DFT results

Crystal & System & Theory & Ge–Si_LG distance (LG: leaving group) [Å] & Magnitude of the imaginary wavenumber [cm⁻¹] & Length of the forming Ge–O bond [Å] & Attack angle relative to the bond to the leaving group [°] \\
\hline
the first transition state in the aqueous cleavage of the Ge-Si bond of Ge(OH)2-Si on an edge of a ten-atom cage cut from silicon and capped with H, as on a (100) face, with Si elsewhere (a cluster model of SiGe) by OH⁻ & 3 further explicit waters, etchant at 1 mol/L, associative path; at this point: Ge-O forms & B3LYP-D4/C-PCM & 2.400 & 87 & 2.934 & 86 \\